DFT results

[r2SCAN meta-GGA] Au1 Ce1 Sn1 (P6_3/mmc): unsigned on-site spin magnetic moment (Ce, w/ SOC) = 1.07 μ_B
[r2SCAN meta-GGA] In1 Ir1 O6 Ti1 (P4_2nm): unsigned on-site spin magnetic moment (Ir, w/ SOC) = 0.68 μ_B
[r²SCAN+rVV10] K2 Pu1 S3 (C2/m): unsigned on-site spin magnetic moment (Pu, w/ SOC) = 3.85 μ_B, total spin magnetization with SOC = 3.86 μB per formula unit
[r2SCAN meta-GGA] VCr3Pt12 (P4/mmm): unsigned on-site spin magnetic moment (V, w/ SOC) = 1.40 μ_B, total spin magnetization with SOC = 10.26 μB per formula unit